Computed values

- TbSnGe (Cmcm): r2SCAN+rVV10 modulus of rigidity (G) 48 GPa, tensile modulus 118 GPa
- Pd3Cu (I4/mmm), (112) surface: r2SCAN meta-GGA γ$_{surf}$ 1.52 J m⁻²
- Ba$_{16}$Co$_{15}$RhO$_{48}$ (P$\bar{1}$): r2SCAN+U (remark: the magnetic order is undecided) net magnetization 0.03 Bohr magnetons per atom
- half-Heusler LiMgSb (F$\bar{4}$3m): r2SCAN+rVV10 modulus of rigidity (G) 30 GPa, tensile modulus 72 GPa